Calculations on FeCoB<sub>2</sub> [Amm2] with PBE yield an enthalpy of formation of -0.37 eV per atom.
Calculations on ZnCo2S4 [Fd-3m] with PBEsol yield an enthalpy of formation of -0.61 eV per atom.
With PBE, we obtain for GaP (gallium(III) phosphide) [R-3m] an enthalpy of formation of -0.29 eV per atom. In experiments on GaP (sphalerite, F-43m), the formation enthalpy is -24.8 kcal/mol (298 K, from cell with red phosphorus, emf).
Calculations on SrPbTi<sub>2</sub>S<sub>6</sub> [P4/mmm] with PET-OMat-S (machine-learned potential) yield an enthalpy of formation of -1.14 eV per atom.
With LDA, we obtain for PtNi<sub>2</sub>Cu [P-6m2] (remark: doubtful: it includes the strain energy of another functional's geometry) an enthalpy of formation of 0.12 eV per atom.
Calculations on TiMoS<sub>4</sub> [Cm] with PBE+D3(BJ) yield an enthalpy of formation of -1.09 eV per atom.
With PBEsol, we obtain for CdHgS2 [P3m1] an enthalpy of formation of -0.39 eV per atom.
Calculations on CoCuInAl [P4mm] with r2SCAN (remark: doubtful: it includes the strain energy of another functional's geometry) yield an enthalpy of formation of -0.14 eV per atom.
With PW91, we obtain for HfCrSb2 [P-3m1] (remark: not the ground state) an enthalpy of formation of -0.22 eV per atom.
With PBEsol, we obtain for Hf<sub>2</sub>P<sub>2</sub>S [P-3m1] an enthalpy of formation of -0.88 eV per atom.
With rev-vdW-DF2, we obtain for CsCl-type lead(II) selenide an enthalpy of formation of -0.37 eV per atom. When PbSe (Fm-3m) is measured, the formation enthalpy is -99.997 kJ/mol.
With r2SCAN, we obtain for Eu<sub>2</sub>HgAl [Fm-3m] an enthalpy of formation of -0.43 eV per atom.
With r2SCAN, we obtain for B<sub>3</sub>P<sub>2</sub>N [Cmc2<sub>1</sub>] an enthalpy of formation of -0.37 eV per atom.
Calculations on ordered Mg<sub>0.5</sub>Zn<sub>0.5</sub>O [Cm] with r2SCAN (remark: doubtful: it includes the strain energy of another functional's geometry) yield an enthalpy of formation of -2.30 eV per atom.
Calculations on Ga<sub>2</sub>GeSiO<sub>7</sub> [Cm] with PBEsol yield an enthalpy of formation of -2.09 eV per atom.
Calculations on Au2CdSiSe4 [I-4] with PBEsol yield an enthalpy of formation of -0.20 eV per atom.
Calculations on InTe (indium monotelluride) [P-6m2] with LDA yield an enthalpy of formation of -0.32 eV per atom. Experiment gives InTe (I4/mcm) a formation enthalpy of -17.2 kcal/mol (298 K).
Calculations on SnGeSb<sub>4</sub>Se<sub>8</sub> [C2/m] with rVV10 yield an enthalpy of formation of -0.29 eV per atom.
With r2SCAN, we obtain for WO<sub>3</sub> (tungsten(VI) oxide) [P4/nmm] (remark: doubtful: it includes the strain energy of another functional's geometry) an enthalpy of formation of -2.26 eV per atom. In the lab, WO3 (yellow, P21/c) shows a formation enthalpy of -840 kJ/mol (298 K).
Calculations on ScHf<sub>2</sub>Nb [Pmm2] with r2SCAN yield an enthalpy of formation of 0.08 eV per atom.
Calculations on Sb<sub>2</sub>Te<sub>3</sub> (antimony(III) telluride) [R-3m] with LDA (remark: doubtful: it includes the strain energy of another functional's geometry) yield an enthalpy of formation of -0.11 eV per atom. As measured, it has a formation enthalpy of -0.1171 eV/atom (273 K, metal solution calorimetry).
Calculations on K<sub>5</sub>Sr<sub>2</sub>Sb<sub>3</sub> [I4/mmm] with MACE-MPA-0 (machine-learned potential) yield an enthalpy of formation of -0.60 eV per atom.
With PBE, we obtain for cubic perovskite YAlO3 [Pm-3m] an enthalpy of formation of -3.21 eV per atom. Experimentally, YAlO3 (perovskite, Pnma) has a formation enthalpy of -1813.4 kJ/mol (298 K).
With PBEsol, we obtain for ordered In<sub>0.5</sub>Sc<sub>0.5</sub>N [Cm] an enthalpy of formation of -0.87 eV per atom.
With PBEsol, we obtain for SrPbHf<sub>2</sub>O<sub>6</sub> [P4/mmm] an enthalpy of formation of -3.05 eV per atom.
With rVV10, we obtain for La<sub>2</sub>Ag<sub>2</sub>Zr<sub>3</sub>O<sub>10</sub> [I4/mmm] (remark: doubtful: it includes the strain energy of another functional's geometry) an enthalpy of formation of -2.91 eV per atom.
Calculations on CuPt-ordered InAs<sub>0.5</sub>Sb<sub>0.5</sub> with PBE+D2 yield an enthalpy of formation of 0.14 eV per atom.
Calculations on ordered W<sub>0.75</sub>Mo<sub>0.25</sub>S<sub>2</sub> [P-6m2] with r²SCAN+D3(BJ)-ATM+SOC yield an enthalpy of formation of -1.00 eV per atom.
Calculations on defect chalcopyrite zinc thiogallate [I-4] with PBE yield an enthalpy of formation of -0.73 eV per atom.
Calculations on ordered HfS<sub>1.8</sub>Se<sub>0.2</sub> [P3m1] with MACE-MPA-0+D3(BJ) (machine-learned potential) yield an enthalpy of formation of -1.67 eV per atom.
With PET-MAD-S 1.6+D3(BJ) (machine-learned potential), we obtain for PbSiP<sub>2</sub> [R3m] an enthalpy of formation of 0.01 eV per atom.
With MACE-MPA-0 (machine-learned potential), we obtain for SrAg<sub>4</sub>BaO<sub>4</sub> [C2] an enthalpy of formation of -1.24 eV per atom.